First-principles data

Compound, Symmetry, Case, Method, Remark, Result
InPSr, #129, -, vdW-DF-C09, doubtful: it includes the strain energy of another functional's geometry, enthalpy of formation -0.79 eV per atom
(0 1 0) zirconia surface, #12, film thickness 16.3 Å, DFT-HSE06, -, mean nearest-neighbour (NN) spacing 2.026 Å; extent of the slab's atomic coordinates along the surface normal 14.97 Å; shortest interatomic distance d_min 1.935 Å
Al6IrNiRu4, #99, "neutral ruthenium vacancy defect (site 4 of 4), pure-element reservoirs, 48-atom supercell", DFT-HSE06, doubtful: it includes the strain energy of another functional's geometry, energy of formation 1.71 eV
CoInNi2Sb, #187, "tin atom occupying an indium lattice site, 1 out of 6", DFT-r2SCAN, doubtful, total magnetization of the cell 4.726 μB